{"compound": "proustite silver thioarsenite", "system": "uniaxially strained by -1.5% along [0001]", "method": "DFT (LDA)", "m_h* (harmonic average over directions) [mₑ]": 0.463}